Computed values

La5RhGa2 [Pbam] was studied in DFT-r2SCAN, where its colour CIELAB (L*) equals 80, its colour CIELAB (a*) equals -2, its colour CIELAB (b*) equals 4 and its colour CIELAB (C*) equals 4.
AgPd2Te2 (silver palladium telluride) [C2/m, #12] was studied in DFT-r2SCAN, where its colour CIELAB (L*) equals 74, its colour CIELAB (a*) equals 11, its colour CIELAB (b*) equals 18 and its colour CIELAB (C*) equals 21.